First-principles data

Compound; Symmetry; Case; Method; Remark; Result
diamond cubic Si; -; germanium–nitrogen defect pair (Ge_Si–N_Si), charge 0, C3v symmetry, local vibrational mode: the only one, 2-fold degenerate; HSE06 at r²SCAN's lattice; -; harmonic frequency calculated in the 64-atom host supercell with one k-point 669 cm⁻¹
clean β-Si3N4(0001) surface; -; band of the symmetric C-H stretch of CH3 bonded to C (3 modes per cell) at the reacting site after the step Hf(NEtMe)4 → Hf(NEtMe)3* + NEtMe*, cell area 1.5 nm²; rev-vdW-DF2; "such values missed their lab check in r2SCAN+rVV10; the product may have lower forms"; harmonic vibrational frequency (intensity-weighted average) 2934 cm⁻¹
α-cristobalite SiO2(101) with 4.9 single silanols per nm²; -; "band of the antisymmetric C-H stretch of CH3 bonded to N (the 3rd highest in wavenumber of 3 such; one mode per cell) at the reacting site after the step O-H* + Hf(NEtMe)4 → O-Hf(NEtMe)3* + HNEtMe, 1.6 nm² cell"; rev-vdW-DF2; "such values missed their lab check in r2SCAN+rVV10; the product may have lower forms"; vibrational frequency in the harmonic approximation 2881 cm⁻¹
hydroxylated α-Al2O3(0001), with 15.3 bridging OH per nm²; -; "band of the bend of OH bonded to two Al (the lower in wavenumber of 2 such; 2 modes per cell) at the reacting site before the step O-H* + Hf(OMe)4 → O-Hf(OMe)3* + MeOH, 1.4 nm² cell"; rev-vdW-DF2; "such values missed their lab check in r2SCAN+rVV10; less sure, as it couples to atoms that were held"; harmonic vibrational frequency (intensity-weighted average) 772 cm⁻¹
2H-WS2; P63/mmc; carbon dopant on a sulfur site, 2H polytype, at the measured lattice, charge 0, C3v symmetry, local vibrational mode: the highest of 2, 2-fold degenerate; DFT-PBEsol; -; vibrational frequency in the harmonic approximation 657 cm⁻¹
monoclinic HfO2; -; hydrogen interstitial, charge +1, C1 symmetry, local vibrational mode: the highest of 2, mainly a stretch of O-H; DFT-r2SCAN; -; "vibrational frequency in the harmonic approximation 3485 cm⁻¹; harmonic frequency with the defect's H replaced by D 2534 cm⁻¹; harmonic frequency ω with an O atom 0.98 Å away from the defect's H labeled as ¹⁸O instead of ¹⁶O 3474 cm⁻¹"